Relaxed structures from a DFT study of a P vacancy near the interface of Al2O3 on In-terminated InP(001)

They can include metastable forms and reference structures, such as a clean host or a free molecule. Learned potentials proposed many of the starting structures, and made any amorphous part.

A periodic cell (Al58H2In56O98P47, charge -1), relaxed in r2SCAN:
261
Lattice="11.8136 0 0 0 11.8136 0 0.3338 0.4991 31.6408" pbc="T T T"
In 6.462 5.712 0.017
In 0.517 0.118 0.094
O 7.91 10.831 0.118
In 8.998 3.052 0.161
In 11.502 6.299 0.175
In 2.775 3.295 0.254
In 6.083 0.025 0.442
In 8.943 9.22 0.946
In 2.949 9.073 1.013
P 4.541 4.74 1.569
P 7.429 1.768 1.712
P 10.305 4.637 1.706
P 1.56 1.691 1.845
P 1.371 7.388 1.846
P 7.338 7.467 1.794
P 10.672 10.758 1.896
P 4.564 10.625 2.051
In 8.985 0.302 3.226
In 11.844 3.192 3.215
In 5.929 3.27 3.183
In 3.068 6.047 3.244
In 8.87 6.068 3.296
In 2.981 0.294 3.433
In 5.984 8.973 3.393
In 0.074 9.076 3.357
P 1.554 4.611 4.722
P 7.525 10.551 4.691
P 4.545 1.776 4.756
P 10.39 1.765 4.766
P 7.427 4.614 4.795
P 10.41 7.531 4.763
P 4.432 7.558 4.798
P 1.581 10.496 4.849
In 6.012 0.216 6.169
In 11.87 0.239 6.214
In 8.956 9.058 6.207
In 3.014 3.175 6.269
In 8.973 3.205 6.315
In 0.107 6.085 6.285
In 5.943 6.098 6.263
In 3.005 8.997 6.366
P 1.504 1.708 7.703
P 7.454 1.682 7.692
P 4.444 4.684 7.747
P 7.458 7.606 7.683
P 10.408 10.542 7.684
P 4.531 10.566 7.675
P 10.525 4.585 7.835
P 1.598 7.461 7.869
In 3.029 0.243 9.119
In 5.943 3.166 9.132
In 8.932 6.091 9.135
In 0.102 9.085 9.149
In 8.912 0.191 9.162
In 5.999 9.106 9.162
In 0.257 3.163 9.513
In 3.017 5.938 9.56
P 4.364 1.823 10.613
P 7.402 4.69 10.619
P 10.37 7.637 10.616
P 1.501 10.621 10.627
P 10.335 1.638 10.652
P 4.564 7.665 10.656
P 7.4 10.608 10.656
In 2.563 3.606 11.436
In 8.886 3.191 12.033
In 2.991 9.11 12.011
In 5.899 0.355 12.071
In 8.867 9.119 12.123
In 11.847 0.272 12.177
In 5.941 6.145 12.173
In 11.668 6.343 12.334
P 1.536 1.956 13.406
P 4.313 4.598 13.399
P 4.437 10.597 13.465
P 7.413 1.802 13.561
P 10.353 4.621 13.619
P 7.481 7.599 13.649
P 1.548 7.688 13.625
P 10.334 10.566 13.623
In 2.989 0.384 14.792
In 5.962 9.203 14.94
In 8.882 0.328 15.042
In 5.822 3.237 14.967
In 3.031 6.085 14.991
In 11.875 3.175 15.117
In 11.751 9.067 15.135
In 8.921 6.092 15.18
P 1.419 10.812 16.312
P 4.611 1.499 16.409
P 4.583 7.607 16.407
P 7.265 10.781 16.457
P 10.385 1.681 16.626
P 7.356 4.578 16.591
P 1.554 4.718 16.564
P 10.488 7.453 16.741
In 2.95 9.165 17.401
In 8.8 9.126 17.521
In 3.023 2.946 17.63
In 6.289 6.451 17.934
In 0.299 0.449 18.147
In 8.791 3.006 18.124
O 1.482 7.976 18.33
In 6.018 0.363 18.418
In 0.49 6.168 18.441
O 7.281 8.112 18.588
O 1.488 2.031 18.769
O 7.752 1.405 19.126
O 4.409 3.31 19.143
H 9.534 4.074 19.268
O 2.649 10.163 19.287
O 8.597 10.238 19.351
O 4.298 0.675 19.743
O 3.326 5.977 19.659
Al 1.296 9.009 19.725
O 5.599 10.232 19.806
O 0.665 4.59 19.9
O 6.029 5.826 19.948
Al 7.109 9.295 19.908
Al 4.558 4.817 19.981
O 11.399 9.341 19.985
O 11.51 11.787 20.081
Al 1.085 2.912 20.226
Al 10.073 10.651 20.309
Al 3.95 10.837 20.305
O 11.703 6.942 20.62
Al 4.343 2.225 20.726
Al 7.924 1.412 20.936
O 11.374 2.461 21.002
O 6.213 2.171 21.113
Al 3.038 6.796 21.135
O 2.235 8.324 21.081
O 2.557 2.919 21.219
O 9.491 0.446 21.323
Al 0.398 5.486 21.385
O 7.122 8.227 21.375
Al 6.157 6.708 21.521
Al 10.935 8.333 21.487
O 4.711 4.011 21.573
O 9.536 9.543 21.6
O 8.492 3.051 21.692
Al 11.339 0.786 21.778
O 3.148 10.637 21.977
Al 10.218 3.247 22.131
Al 6.653 3.666 22.113
O 2.064 5.635 22.129
O 4.494 6.894 22.129
O 7.262 11.945 22.124
O 4.233 1.165 22.331
O 10.876 4.88 22.392
O 1.202 0.892 22.54
O 6.873 5.432 22.541
Al 3.022 4.06 22.58
O 9.827 7.38 22.625
Al 2.125 9.243 22.614
Al 8.433 8.562 22.669
O 0.306 9.048 22.671
Al 5.909 1.059 22.796
Al 8.91 11.51 22.997
Al 2.817 12.121 22.986
O 10.807 11.458 23.2
O 10.928 2.298 23.453
O 6.445 2.667 23.563
Al 10.194 6.011 23.642
O 1.567 3.707 23.759
O 2.844 8.088 23.779
O 4.104 4.726 23.867
O 8.501 9.975 23.852
Al 0.982 2.023 23.95
Al 3.776 6.544 23.969
O 7.573 7.695 24.016
Al 11.731 10.213 23.972
O 8.767 1.104 24.148
Al 7.166 6.009 24.242
O 1.748 10.32 24.232
O 8.876 5.181 24.441
O 2.746 1.208 24.538
O 6.092 0.42 24.573
O 11.669 6.342 24.592
Al 7.264 1.729 24.792
O 5.276 6.837 24.848
Al 1.133 5.084 24.866
Al 10.232 1.629 25.099
Al 2.361 8.959 25.247
Al 8.137 8.947 25.284
O 12.02 1.403 25.409
Al 4.988 4.518 25.382
O 6.725 4.748 25.413
O 2.567 5.938 25.381
O 10.956 9.554 25.407
O 6.325 9.556 25.576
O 9.408 7.578 25.756
Al 8.458 4.121 25.899
Al 11.324 7.75 25.873
O 10.158 3.309 25.984
Al 5.375 8.154 26.048
Al 6.044 11.232 26.047
Al 3.653 1.366 26.057
O 4.575 2.932 26.125
O 7.768 2.488 26.241
O 1.003 4.258 26.449
O 1.206 8.3 26.38
O 3.694 8.73 26.36
O 9.689 0.455 26.486
O 4.529 11.785 26.736
O 8.554 9.715 26.89
Al 10.233 10.509 26.883
Al 0.722 0.955 26.994
O 4.468 5.299 27
Al 2.587 5.064 27.142
Al 11.376 3.573 27.248
O 11.065 6.516 27.2
Al 9.299 6.633 27.24
O 6.533 7.44 27.238
O 12.036 11.154 27.24
O 2.362 1.415 27.308
O 8.611 5.039 27.44
O 6.904 12.071 27.4
Al 8.389 1.277 27.592
Al 2.57 8.065 27.748
Al 4.789 3.616 27.891
O 11.511 1.973 28.043
O 1.898 6.404 28.106
Al 7.631 8.855 28.25
Al 5.531 6.307 28.262
O 3.048 3.768 28.364
O 10.786 9.412 28.416
O 4.131 7.52 28.538
Al 5.368 12.13 28.538
O 4.867 2.042 28.617
O 6.132 4.607 28.64
Al 12.059 6.117 28.565
O 6.052 9.672 28.61
O 8.817 7.467 28.658
O 8.53 2.667 28.753
O 11.657 4.411 28.827
Al 0.389 10.346 28.775
Al 3.047 1.894 28.943
Al 7.861 4.246 28.915
O 1.981 9.501 28.856
O 9.205 12.118 29.037
O 3.67 11.917 29.336
Al 10.66 1.204 29.429
Al 5.153 8.535 29.567
Al 9.986 8.394 29.681
O 11.449 7.098 29.812
O 8.449 9.537 29.753
O 6.108 7.077 29.926
O 11.788 11.688 29.907
Al 3.006 10.478 29.978
Al 8.046 11.204 30.007
O 6.441 12.008 30.023
O 1.725 2.127 30.144
Al 0.568 3.478 30.187
O 8.118 4.828 30.615
O 10.906 2.471 30.728
O 4.158 9.349 30.716
H 4.27 2.991 30.862
O 1.29 4.722 31.202
O 10.365 8.451 31.428
O 2.108 10.815 31.44

A periodic cell (Al58H2In56O98P47, net moment 1 μB), relaxed in r2SCAN:
261
Lattice="11.8136 0 0 0 11.8136 0 0.3338 0.4991 31.6408" pbc="T T T"
In 6.455 5.708 0.004
In 0.514 0.126 0.075
In 8.986 3.039 0.139
O 7.896 10.84 0.112
In 2.762 3.295 0.231
In 11.501 6.281 0.166
In 6.068 0.03 0.429
In 8.928 9.221 0.913
In 2.941 9.073 1.003
P 4.533 4.74 1.563
P 7.421 1.766 1.707
P 10.284 4.632 1.701
P 1.55 1.7 1.834
P 1.364 7.388 1.842
P 7.32 7.475 1.78
P 10.655 10.764 1.874
P 4.558 10.624 2.046
In 8.972 0.297 3.213
In 11.818 3.181 3.192
In 5.921 3.269 3.161
In 3.074 6.061 3.224
In 8.85 6.077 3.268
In 0.053 9.079 3.319
In 2.983 0.314 3.399
In 5.985 8.98 3.381
P 4.556 1.769 4.75
P 1.547 4.609 4.685
P 10.372 7.556 4.738
P 7.513 10.559 4.7
P 10.37 1.763 4.769
P 7.416 4.614 4.785
P 4.434 7.566 4.804
P 1.556 10.53 4.8
In 6.017 0.222 6.187
In 11.839 0.223 6.203
In 2.983 3.153 6.207
In 5.974 6.118 6.246
In 11.873 6.067 6.189
In 8.934 9.071 6.219
In 8.943 3.198 6.311
In 3.024 9.096 6.288
P 1.542 1.661 7.667
P 7.432 1.699 7.729
P 4.468 4.614 7.708
P 1.48 7.593 7.713
P 7.464 7.598 7.714
P 4.535 10.576 7.707
P 10.389 10.551 7.703
P 10.505 4.614 7.79
In 3.181 6.306 9.036
In 8.931 0.23 9.187
In 3.042 0.251 9.169
In 5.947 3.159 9.226
In 8.985 6.131 9.18
In 6.011 9.109 9.185
In 11.842 9.093 9.219
In 0.285 3.182 9.337
P 10.413 1.712 10.644
P 7.447 4.688 10.63
P 1.504 10.61 10.635
P 4.333 1.847 10.69
P 10.494 7.522 10.711
P 4.51 7.632 10.691
P 7.446 10.583 10.681
In 2.522 3.525 11.804
In 5.925 0.341 12.085
In 8.952 3.225 12.091
In 0.294 6.005 12.149
In 8.935 9.036 12.124
In 2.935 9.099 12.086
In 11.828 0.237 12.178
In 5.965 6.098 12.174
P 7.441 1.799 13.549
P 1.471 1.861 13.519
P 4.332 4.62 13.46
P 4.461 10.577 13.457
P 10.426 4.668 13.608
P 7.472 7.582 13.635
P 10.323 10.553 13.626
P 1.529 7.678 13.665
In 3.02 0.326 14.84
In 5.859 3.211 14.992
In 3.027 6.132 15.038
In 5.975 9.188 14.954
In 8.883 0.319 15.057
In 11.748 9.053 15.139
In 11.813 3.19 15.172
In 8.958 6.091 15.154
P 1.412 10.797 16.329
P 4.62 1.496 16.422
P 4.605 7.609 16.441
P 7.265 10.774 16.462
P 7.382 4.582 16.58
P 1.558 4.711 16.57
P 10.375 1.655 16.66
P 10.484 7.456 16.743
In 2.952 9.158 17.419
In 8.806 9.127 17.538
In 3.023 2.944 17.642
In 6.317 6.439 17.949
In 8.785 2.999 18.141
In 0.313 0.434 18.173
O 1.477 7.975 18.332
In 6.017 0.349 18.442
In 0.504 6.161 18.455
O 7.286 8.113 18.599
O 1.485 2.033 18.774
O 7.744 1.402 19.135
O 4.411 3.312 19.145
H 9.521 4.089 19.267
O 2.638 10.165 19.292
O 8.588 10.249 19.356
O 4.286 0.678 19.744
O 3.316 5.977 19.661
Al 1.283 9.006 19.73
O 5.595 10.241 19.801
O 0.657 4.589 19.907
Al 7.105 9.298 19.916
Al 4.551 4.819 19.985
O 6.025 5.825 19.953
O 11.383 9.34 19.976
O 11.511 11.784 20.099
Al 1.078 2.912 20.234
Al 10.065 10.658 20.318
Al 3.939 10.841 20.312
O 11.703 6.945 20.619
Al 4.337 2.226 20.733
Al 7.917 1.413 20.947
O 11.364 2.463 21.002
O 6.206 2.171 21.119
Al 3.031 6.797 21.139
O 2.229 8.326 21.082
O 2.552 2.921 21.221
O 9.484 0.448 21.329
Al 0.391 5.489 21.392
O 7.112 8.232 21.381
Al 6.151 6.711 21.527
Al 10.925 8.334 21.486
O 4.704 4.012 21.576
O 9.528 9.546 21.603
O 8.484 3.054 21.694
Al 11.331 0.792 21.791
O 3.141 10.638 21.979
Al 10.21 3.25 22.132
Al 6.645 3.67 22.117
O 2.057 5.637 22.132
O 4.487 6.893 22.13
O 7.254 11.946 22.131
O 4.225 1.164 22.334
O 10.868 4.883 22.395
O 1.196 0.896 22.544
O 6.866 5.435 22.546
Al 3.016 4.062 22.584
O 9.819 7.382 22.623
Al 2.118 9.244 22.615
Al 8.426 8.565 22.675
O 0.298 9.054 22.666
Al 5.9 1.061 22.803
Al 8.901 11.514 23.005
Al 2.809 12.12 22.991
O 10.797 11.463 23.21
O 10.922 2.297 23.45
O 6.434 2.671 23.569
Al 10.185 6.015 23.644
O 1.561 3.71 23.761
O 2.838 8.088 23.779
O 4.098 4.727 23.871
O 8.495 9.979 23.858
Al 0.978 2.026 23.953
Al 3.771 6.546 23.972
O 7.568 7.699 24.021
Al 11.725 10.215 23.972
O 8.757 1.111 24.153
Al 7.154 6.015 24.247
O 1.742 10.322 24.231
O 8.869 5.187 24.445
O 2.74 1.207 24.543
O 6.082 0.426 24.58
O 11.663 6.348 24.591
Al 7.254 1.736 24.799
O 5.274 6.842 24.846
Al 1.126 5.089 24.865
Al 10.226 1.631 25.097
Al 2.356 8.961 25.247
Al 8.133 8.951 25.288
O 12.014 1.411 25.412
Al 4.984 4.509 25.38
O 6.719 4.749 25.416
O 2.562 5.942 25.383
O 10.951 9.556 25.408
O 6.323 9.561 25.582
O 9.402 7.583 25.758
Al 8.452 4.124 25.897
Al 11.319 7.754 25.872
O 10.149 3.31 25.983
Al 5.372 8.157 26.045
Al 3.648 1.364 26.058
O 4.57 2.928 26.13
Al 6.04 11.235 26.05
O 7.758 2.493 26.25
O 0.997 4.263 26.449
O 1.202 8.304 26.382
O 3.691 8.734 26.359
O 9.684 0.459 26.488
O 4.525 11.786 26.745
O 8.551 9.718 26.898
Al 10.228 10.512 26.882
Al 0.716 0.958 26.993
O 4.463 5.297 26.998
Al 2.583 5.067 27.138
Al 11.37 3.575 27.242
O 11.059 6.519 27.197
Al 9.294 6.634 27.238
O 6.529 7.444 27.24
O 12.027 11.157 27.239
O 2.356 1.416 27.31
O 8.606 5.04 27.44
O 6.898 12.074 27.406
Al 8.384 1.28 27.591
Al 2.566 8.067 27.744
Al 4.782 3.619 27.891
O 11.511 1.979 28.047
O 1.897 6.406 28.107
Al 5.525 6.308 28.255
Al 7.632 8.852 28.255
O 3.04 3.772 28.368
O 10.783 9.41 28.42
O 4.127 7.524 28.536
Al 5.359 12.137 28.534
O 4.86 2.049 28.626
O 6.127 4.609 28.641
Al 12.056 6.119 28.556
O 6.06 9.675 28.626
O 8.814 7.465 28.662
O 8.537 2.667 28.765
O 11.648 4.415 28.824
Al 0.385 10.347 28.771
Al 3.042 1.897 28.939
Al 7.856 4.246 28.908
O 1.977 9.503 28.855
O 9.196 12.114 29.036
O 3.662 11.923 29.341
Al 10.648 1.205 29.421
Al 5.149 8.536 29.566
Al 9.989 8.387 29.68
O 11.449 7.095 29.81
O 8.453 9.532 29.769
O 6.099 7.075 29.926
O 11.783 11.694 29.902
Al 3 10.48 29.974
Al 8.031 11.201 29.998
O 6.429 12.013 30.021
O 1.73 2.14 30.155
Al 0.558 3.482 30.176
O 8.111 4.827 30.614
O 10.904 2.468 30.729
O 4.151 9.35 30.716
H 4.29 2.995 30.878
O 1.274 4.726 31.202
O 10.364 8.433 31.434
O 2.102 10.818 31.44

A periodic cell (Al58H2In56O98P47, charge +1), relaxed in r2SCAN:
261
Lattice="11.8136 0 0 0 11.8136 0 0.3338 0.4991 31.6408" pbc="T T T"
In 6.466 5.71 -0.002
In 0.527 0.137 0.062
In 8.999 3.043 0.13
O 7.906 10.851 0.109
In 2.773 3.298 0.213
In 11.515 6.295 0.162
In 6.08 0.044 0.424
In 8.941 9.234 0.903
In 2.953 9.084 0.999
P 4.549 4.74 1.565
P 7.437 1.776 1.709
P 10.3 4.64 1.692
P 1.566 1.709 1.827
P 7.336 7.483 1.773
P 1.371 7.408 1.853
P 10.667 10.779 1.87
P 4.57 10.636 2.043
In 8.991 0.312 3.208
In 11.84 3.198 3.174
In 5.944 3.281 3.163
In 3.088 6.07 3.207
In 8.874 6.091 3.251
In 0.068 9.111 3.325
In 3.002 0.332 3.388
In 6.002 8.992 3.364
P 1.562 4.624 4.682
P 10.389 7.572 4.735
P 7.529 10.573 4.691
P 4.569 1.783 4.754
P 10.397 1.785 4.765
P 7.459 4.625 4.785
P 4.446 7.578 4.787
P 1.565 10.578 4.818
In 6.039 0.237 6.171
In 11.862 0.283 6.228
In 2.995 3.169 6.199
In 0.079 6.087 6.175
In 5.999 6.134 6.206
In 8.954 9.091 6.201
In 8.987 3.213 6.313
In 3.039 9.113 6.257
P 1.549 1.74 7.734
P 7.465 1.712 7.716
P 4.513 4.619 7.676
P 1.498 7.614 7.699
P 7.469 7.619 7.69
P 4.549 10.585 7.683
P 10.409 10.575 7.692
P 10.553 4.641 7.822
In 3.239 6.331 8.956
In 3.054 0.241 9.14
In 8.951 6.124 9.141
In 8.97 0.261 9.173
In 5.973 3.162 9.2
In 6.02 9.125 9.162
In 11.88 9.136 9.189
In 0.331 3.276 9.429
P 7.442 4.695 10.626
P 10.393 7.628 10.639
P 1.509 10.634 10.637
P 10.451 1.744 10.656
P 4.411 1.776 10.654
P 4.517 7.636 10.667
P 7.453 10.615 10.652
In 2.637 3.345 11.768
In 2.941 9.103 12.047
In 5.942 0.304 12.1
In 8.915 3.202 12.068
In 8.87 9.095 12.138
In 11.825 0.235 12.197
In 5.954 6.106 12.161
In 11.659 6.301 12.364
P 4.304 4.612 13.417
P 1.48 1.84 13.537
P 4.451 10.554 13.46
P 7.433 1.787 13.556
P 7.459 7.577 13.635
P 1.527 7.666 13.637
P 10.315 10.553 13.635
P 10.349 4.611 13.668
In 3.02 0.3 14.857
In 5.826 3.195 14.977
In 3.002 6.089 15.033
In 5.967 9.18 14.966
In 8.878 0.319 15.078
In 11.843 3.176 15.203
In 8.898 6.089 15.206
In 11.732 9.053 15.16
P 1.407 10.778 16.336
P 4.614 1.482 16.424
P 4.581 7.588 16.418
P 7.256 10.769 16.466
P 7.33 4.566 16.588
P 1.555 4.705 16.594
P 10.374 1.655 16.669
P 10.473 7.443 16.748
In 2.95 9.139 17.429
In 8.798 9.121 17.547
In 3.023 2.926 17.657
In 6.283 6.438 17.961
In 0.304 0.42 18.189
In 8.77 2.995 18.153
O 1.461 7.974 18.329
In 6.016 0.338 18.464
In 0.504 6.158 18.491
O 7.263 8.114 18.589
O 1.476 2.024 18.773
O 7.746 1.393 19.136
O 4.412 3.306 19.145
H 9.5 4.125 19.239
O 2.635 10.159 19.286
O 8.581 10.242 19.355
O 4.275 0.675 19.736
O 3.308 5.971 19.657
Al 1.275 9.005 19.733
O 5.591 10.243 19.797
O 0.655 4.575 19.913
Al 7.098 9.292 19.922
Al 4.541 4.811 19.993
O 6.014 5.82 19.955
O 11.375 9.329 19.971
O 11.507 11.774 20.107
Al 1.073 2.897 20.241
Al 10.059 10.652 20.327
Al 3.932 10.839 20.315
O 11.696 6.929 20.614
Al 4.334 2.217 20.742
Al 7.913 1.404 20.955
O 11.352 2.455 20.994
O 6.202 2.161 21.115
Al 3.026 6.789 21.141
O 2.222 8.317 21.076
O 2.551 2.912 21.221
O 9.478 0.437 21.331
Al 0.387 5.477 21.402
O 7.106 8.224 21.379
Al 6.146 6.703 21.534
Al 10.918 8.323 21.486
O 4.7 4.001 21.578
O 9.52 9.531 21.598
O 8.48 3.047 21.688
Al 11.321 0.794 21.812
O 3.135 10.626 21.973
Al 10.204 3.244 22.133
Al 6.64 3.66 22.119
O 2.054 5.628 22.131
O 4.482 6.885 22.128
O 7.248 11.935 22.132
O 4.223 1.143 22.331
O 10.864 4.873 22.4
O 1.195 0.888 22.544
O 6.861 5.425 22.545
Al 3.011 4.054 22.59
O 9.816 7.37 22.621
Al 2.113 9.233 22.613
Al 8.423 8.555 22.677
O 0.294 9.045 22.661
Al 5.896 1.046 22.812
Al 8.894 11.506 23.013
Al 2.804 12.102 22.997
O 10.79 11.45 23.211
O 10.92 2.273 23.436
O 6.431 2.659 23.567
Al 10.182 6.01 23.65
O 1.556 3.704 23.76
O 2.834 8.08 23.777
O 4.096 4.72 23.871
O 8.493 9.969 23.857
Al 0.986 2.017 23.957
Al 3.766 6.539 23.978
O 7.564 7.69 24.018
Al 11.722 10.206 23.971
O 8.752 1.107 24.153
Al 7.152 6.006 24.248
O 1.743 10.318 24.222
O 8.865 5.178 24.442
O 2.739 1.203 24.542
O 6.081 0.418 24.584
O 11.663 6.342 24.59
Al 7.25 1.731 24.805
O 5.272 6.833 24.847
Al 1.124 5.084 24.87
Al 10.224 1.623 25.097
Al 2.357 8.958 25.245
Al 8.131 8.942 25.29
O 12.012 1.408 25.411
Al 4.982 4.507 25.382
O 6.717 4.74 25.416
O 2.561 5.935 25.384
O 10.951 9.549 25.407
O 6.323 9.553 25.582
O 9.401 7.575 25.754
Al 8.452 4.119 25.897
Al 11.32 7.749 25.872
O 10.151 3.305 25.976
Al 5.372 8.15 26.045
Al 3.649 1.36 26.059
O 4.569 2.925 26.131
Al 6.04 11.226 26.056
O 7.759 2.488 26.254
O 1.203 8.301 26.38
O 3.692 8.729 26.356
O 9.684 0.454 26.486
O 0.997 4.259 26.452
O 4.526 11.783 26.748
O 8.553 9.711 26.899
Al 10.229 10.507 26.882
Al 0.716 0.956 26.993
O 4.464 5.294 27.001
Al 2.583 5.063 27.141
Al 11.367 3.574 27.242
O 11.06 6.517 27.197
Al 9.294 6.631 27.238
O 6.532 7.44 27.241
O 12.029 11.155 27.236
O 2.356 1.413 27.309
O 8.61 5.035 27.439
O 6.899 12.07 27.408
Al 8.386 1.276 27.592
Al 2.567 8.064 27.743
Al 4.785 3.617 27.893
O 11.513 1.979 28.048
O 1.899 6.404 28.107
Al 5.526 6.305 28.256
Al 7.635 8.848 28.256
O 3.042 3.768 28.372
O 10.784 9.411 28.42
O 4.13 7.523 28.536
Al 5.36 12.136 28.534
O 4.863 2.047 28.628
O 6.13 4.606 28.643
Al 12.058 6.118 28.554
O 6.066 9.674 28.628
O 8.818 7.462 28.664
O 8.547 2.664 28.769
O 11.647 4.414 28.825
Al 0.387 10.346 28.768
Al 3.045 1.894 28.934
Al 7.86 4.242 28.906
O 1.978 9.502 28.855
O 9.199 12.109 29.033
O 3.663 11.923 29.341
Al 10.647 1.205 29.419
Al 5.151 8.536 29.565
Al 9.993 8.387 29.679
O 11.453 7.096 29.808
O 8.455 9.528 29.776
O 6.101 7.075 29.927
O 11.787 11.696 29.899
Al 3.001 10.479 29.97
Al 8.033 11.198 29.995
O 6.432 12.013 30.022
O 1.74 2.143 30.16
Al 0.566 3.485 30.172
O 8.117 4.828 30.613
O 10.914 2.467 30.731
O 4.154 9.351 30.715
H 4.318 3.01 30.875
O 1.284 4.729 31.201
O 10.379 8.441 31.433
O 2.107 10.822 31.441
